Simulation summary

DFT (r2SCAN) run on tetragonal Rb2CaH4 (I4/mmm) finished: average electronic permittivity ε_el = 2.80, average static dielectric constant = 8.5, mean polar phonon frequency = 83 meV, average phonon energy = 53 meV
r2SCAN+rVV10 and r2SCAN run on Ba3Sr3Sb4As2 (P-62m) finished: average electronic permittivity ε_el = 9.70